DFT results

- Ag2GeSiTe4 (space group Fmm2): revTPSS density of states within about 0.2 eV of the Fermi energy 0.038 states/eV per atom
- Ga<sub>3</sub>InN<sub>3</sub>As (space group #156): DFT (PBEsol) density of states within about 0.2 eV of the Fermi energy 0.156 states/eV per atom
- BaPtCu<sub>4</sub> (space group #187): r2SCAN meta-GGA density of states within about 0.2 eV of the Fermi energy 0.286 states/eV per atom, isotropically averaged Drude plasma energy 3.824 eV, basal-plane Drude plasma energy ħω_p 3.450 eV, intraband plasma frequency ω<sub>p</sub> (E ∥ c) 4.480 eV, bulk resistivity × MFP, directional mean 21.77 10⁻¹⁶ Ω m², in-plane ρλ product 25.22 10⁻¹⁶ Ω m²
- calcium yttrium germanide (CaYGe2) (space group Amm2), constrained to the CaYSi2 lattice: BEEF-vdW density of states within about 0.2 eV of the Fermi energy 0.539 states/eV per atom, Fermi velocity averaged over the Fermi surface 3.701 10⁵ m/s
- SnAuAgIn (space group #131): DFT (PBEsol) density of states within about 0.2 eV of the Fermi energy 0.391 states/eV per atom
- Hf<sub>2</sub>Mo (space group #63): HSEsol+SOC density of states within about 0.2 eV of the Fermi energy 0.752 states/eV per atom
- Ni<sub>2</sub>Fe<sub>3</sub> (space group #71): r2SCAN meta-GGA (remark: doubtful: it relaxed to a cell whose proportions differ from the given one's by over 8%) density of states within about 0.2 eV of the Fermi energy 0.623 states/eV per atom, degree of spin polarisation around E<sub>F</sub> -57.79 %, Voigt–Reuss–Hill shear modulus 62.62 GPa, Young's modulus (Voigt–Reuss–Hill average) 168.6 GPa, highest spin moment of any atom 3.044 μ_B, Poisson's ratio ν<sub>H</sub> in the Hill approximation 0.346 [lab value: Fe0.60Ni0.40 (alloy, Fm-3m): shear modulus 72 GPa (paramagnetic-state modulus); Fe0.6Ni0.4 (alloy, Fm-3m): ordered moment 2.44 μB (polycrystal, for Fe, 298 K, disordered, neutron scattering)]
- TaCu<sub>2</sub>Al (space group #123): r2SCAN+rVV10 (remark: doubtful) density of states within about 0.2 eV of the Fermi energy 0.430 states/eV per atom, Fermi velocity averaged over the Fermi surface 6.558 10⁵ m/s
- PtAuAg2 (space group P4mm): MS0 density of states within about 0.2 eV of the Fermi energy 0.363 states/eV per atom, Fermi velocity averaged over the Fermi surface 8.908 10⁵ m/s
- CrAs2 (space group C2/m), +4.5% uniaxial strain along [001], other dimensions held: OFR2 density of states within about 0.2 eV of the Fermi energy 0.375 states/eV per atom, strain energy per atom 22.28 meV atom⁻¹, longitudinal stress in uniaxial tension (+) or compression (−) 10.25 GPa
- Al<sub>2</sub>PtPd (space group #123), in the unit cell of Mg<sub>2</sub>PtPd: r2SCAN+rVV10 density of states within about 0.2 eV of the Fermi energy 0.383 states/eV per atom, Fermi velocity averaged over the Fermi surface 7.300 10⁵ m/s
- InTe-II, (111)-plane biaxial strain: -2.4%: DFT-LDA density of states within about 0.2 eV of the Fermi energy 0.421 states/eV per atom, Fermi velocity averaged over the Fermi surface 10.82 10⁵ m/s, strain energy per atom 7.838 meV atom⁻¹, average in-plane stress (tensile positive) -1.788 GPa
- La<sub>2</sub>AgSn (space group #225): AM05 density of states within about 0.2 eV of the Fermi energy 0.993 states/eV per atom, Fermi velocity averaged over the Fermi surface 2.213 10⁵ m/s
- ScGe (space group #63), shear strain of +1.5% between the [001] and [100] directions: r2SCAN+SOC density of states within about 0.2 eV of the Fermi energy 0.471 states/eV per atom, Fermi velocity averaged over the Fermi surface 4.754 10⁵ m/s, strain energy per atom 1.388 meV atom⁻¹, shearing stress (τ) 1.560 GPa
- ZnYAl<sub>4</sub> (space group #71): DFT (PBEsol) density of states within about 0.2 eV of the Fermi energy 0.347 states/eV per atom, Voigt–Reuss–Hill shear modulus 36.22 GPa, Young's modulus (Voigt–Reuss–Hill average) 93.77 GPa, isotropically averaged Drude plasma energy 5.363 eV, bulk resistivity × MFP, directional mean 14.33 10⁻¹⁶ Ω m², Poisson's ratio ν<sub>H</sub> in the Hill approximation 0.294
- AgIr<sub>2</sub>Cu (space group #123), in the unit cell of RuIr<sub>2</sub>Cu: r2SCAN+rVV10 density of states within about 0.2 eV of the Fermi energy 1.471 states/eV per atom, Fermi velocity averaged over the Fermi surface 3.164 10⁵ m/s
- LaZrN<sub>2</sub> (space group #166): DFT (PBEsol) density of states within about 0.2 eV of the Fermi energy 0.266 states/eV per atom, Fermi velocity averaged over the Fermi surface 7.358 10⁵ m/s, Voigt–Reuss–Hill shear modulus 123.1 GPa, Young's modulus (Voigt–Reuss–Hill average) 304.8 GPa, elastic stiffness c11 334.2 GPa, elastic stiffness c12 88.29 GPa
- Ti<sub>3</sub>VC<sub>2</sub>Si<sub>2</sub> (space group #156), in the unit cell of Ti<sub>3</sub>VC<sub>2</sub>Ge<sub>2</sub>: MS1 density of states within about 0.2 eV of the Fermi energy 0.563 states/eV per atom
- Ta2Al (space group I4/mmm): r2SCAN meta-GGA density of states within about 0.2 eV of the Fermi energy 0.882 states/eV per atom, Fermi velocity averaged over the Fermi surface 3.258 10⁵ m/s
- Ag<sub>2</sub>CuAl<sub>6</sub> (space group #164): rVV10 density of states within about 0.2 eV of the Fermi energy 0.307 states/eV per atom
- NbIr2Cu (space group P4/mmm): DFT-LDA density of states within about 0.2 eV of the Fermi energy 0.251 states/eV per atom, Fermi velocity averaged over the Fermi surface 5.120 10⁵ m/s
- HfAsSb (space group P4/nmm): TPSS density of states within about 0.2 eV of the Fermi energy 0.316 states/eV per atom
- Cr5Pt (space group Cmmm): AM05 (remark: doubtful) density of states within about 0.2 eV of the Fermi energy 0.729 states/eV per atom, degree of spin polarisation around E<sub>F</sub> 31.21 %, highest spin moment of any atom 1.941 μ_B
- VRhZn (space group #129), (001)-plane biaxial strain: -3%: DFT (PBEsol) (remark: doubtful: the average over energy may be far from the value at the Fermi level itself, and can even change the other way) density of states within about 0.2 eV of the Fermi energy 0.738 states/eV per atom